Computed values

Within PET-OMat-S (machine-learned potential), monoclinic InGa3Al2As6 (space group #6) is found to have an In2AlAs3–Ga2AlAs3 mixing energy (Pm endmembers as reference) of 9.153 meV per atom.